{"compound": "cubic BAs", "space_group": "No. 216", "system": "chromium in an interstitial position, lowest-energy state along the hop path", "method": "r²SCAN", "remark": "not checked against measurements", "isotropic principal value of the elastic dipole (positive if it expands the crystal) (charge +1, Fermi level at the valence band top) [eV]": 13.1}